{"compound": "SrPdPt2O6", "space_group": "Cmmm", "method": "DFT-LDA", "density of states within about 0.2 eV of the Fermi level [states/eV per atom]": 0.157}
{"compound": "NbAgCu4", "space_group": "F-43m", "method": "WC", "density of states within about 0.2 eV of the Fermi level [states/eV per atom]": 0.473}
{"compound": "TiNbCoAl5", "space_group": "P4/mmm", "method": "DFT-LDA", "density of states within about 0.2 eV of the Fermi level [states/eV per atom]": 0.692}
{"compound": "Nb2PtAu", "space_group": "P4/mmm", "method": "rSCAN", "remark": "doubtful", "density of states within about 0.2 eV of the Fermi level [states/eV per atom]": 0.624, "mean Fermi velocity [10⁵ m/s]": 4.801}
{"compound": "BaInGe", "space_group": "P3m1", "method": "revTPSS", "density of states within about 0.2 eV of the Fermi level [states/eV per atom]": 0.490, "mean Fermi velocity [10⁵ m/s]": 5.247}
{"compound": "VPd", "space_group": "P4/mmm", "method": "WC+SOC", "density of states within about 0.2 eV of the Fermi level [states/eV per atom]": 0.952, "mean Fermi velocity [10⁵ m/s]": 3.817}
{"compound": "CoPdP", "space_group": "P4/nmm", "method": "optB86b-vdW", "density of states within about 0.2 eV of the Fermi level [states/eV per atom]": 0.263}
{"compound": "Ti6HfAl", "space_group": "P-6m2", "system": "+1% biaxial strain in the (0001) plane", "method": "r2SCAN meta-GGA", "density of states within about 0.2 eV of the Fermi level [states/eV per atom]": 0.825, "energy relative to the unstrained cell [meV/atom]": 2.510, "mean in-plane stress, positive in tension [GPa]": 2.176}
{"compound": "Ta2WSi6", "space_group": "C222", "method": "DFT (PBEsol)", "density of states within about 0.2 eV of the Fermi level [states/eV per atom]": 0.306, "shear modulus (Hill average) [GPa]": 154.4, "Young's modulus (Hill average) [GPa]": 371.3, "Poisson's ratio (Hill average)": 0.203, "longitudinal speed of sound in a polycrystal [km/s]": 6.621, "transverse speed of sound in a polycrystal [km/s]": 4.044}
{"compound": "SrAl2", "space_group": "I41/amd", "method": "vdW-DF-C09", "density of states within about 0.2 eV of the Fermi level [states/eV per atom]": 0.633}
{"compound": "ZnVN2", "space_group": "R-3m", "method": "TM", "density of states within about 0.2 eV of the Fermi level [states/eV per atom]": 0.619, "mean Fermi velocity [10⁵ m/s]": 2.763}
{"compound": "Y3O", "space_group": "R-3c", "method": "LDA (VWN)", "density of states within about 0.2 eV of the Fermi level [states/eV per atom]": 1.092}
{"compound": "Ir2Ni", "space_group": "P-3m1", "system": "+2% uniaxial strain along [11-20]", "method": "HISS", "density of states within about 0.2 eV of the Fermi level [states/eV per atom]": 0.430, "spin polarisation near the Fermi level [%]": 15.99, "largest spin moment on one atom [μB]": 1.376, "energy relative to the unstrained cell [meV/atom]": 8.560, "uniaxial stress, positive in tension [GPa]": 9.714}
{"compound": "TiPt2Al", "space_group": "Fm-3m", "method": "optB88-vdW", "density of states within about 0.2 eV of the Fermi level [states/eV per atom]": 0.834, "mean Fermi velocity [10⁵ m/s]": 3.897}
{"compound": "HfCo2Ga", "space_group": "Fm-3m", "method": "HSE12", "density of states within about 0.2 eV of the Fermi level [states/eV per atom]": 0.314, "spin polarisation near the Fermi level [%]": -41.63, "largest spin moment on one atom [μB]": 1.844}
{"compound": "Ta3CN2", "space_group": "P-62m", "method": "HSE06 hybrid DFT", "density of states within about 0.2 eV of the Fermi level [states/eV per atom]": 0.409}
{"compound": "A15 Nb3Si", "space_group": "Pm-3n", "method": "HSE06 hybrid DFT", "remark": "doubtful: the cell's symmetry or starting geometry may have kept it from a lower structure", "density of states within about 0.2 eV of the Fermi level [states/eV per atom]": 1.073}
{"compound": "ScAgZnAl", "space_group": "F-43m", "method": "rSCAN", "density of states within about 0.2 eV of the Fermi level [states/eV per atom]": 0.285, "mean Fermi velocity [10⁵ m/s]": 8.438}
{"compound": "WAu3", "space_group": "Pmmm", "method": "SG4", "density of states within about 0.2 eV of the Fermi level [states/eV per atom]": 0.573, "mean Fermi velocity [10⁵ m/s]": 4.660}
{"compound": "Ba2MnZn2As2O2", "space_group": "I4/mmm", "method": "r2SCAN+rVV10", "density of states within about 0.2 eV of the Fermi level [states/eV per atom]": 0.054, "spin polarisation near the Fermi level [%]": 42.36, "largest spin moment on one atom [μB]": 4.162}
{"compound": "Mg2PdIn", "space_group": "P4/mmm", "method": "HSE06 hybrid DFT", "density of states within about 0.2 eV of the Fermi level [states/eV per atom]": 0.267, "mean Fermi velocity [10⁵ m/s]": 12.34}
{"compound": "HfTi2C", "space_group": "Cmmm", "method": "MVS", "density of states within about 0.2 eV of the Fermi level [states/eV per atom]": 0.628, "mean Fermi velocity [10⁵ m/s]": 3.296}
{"compound": "SnSi3", "space_group": "P-3m1", "system": "on the lattice of GeSi3", "method": "SCAN", "density of states within about 0.2 eV of the Fermi level [states/eV per atom]": 0.083}
{"compound": "TiMo2Pt", "space_group": "P42/mmc", "method": "r2SCAN meta-GGA", "density of states within about 0.2 eV of the Fermi level [states/eV per atom]": 1.176}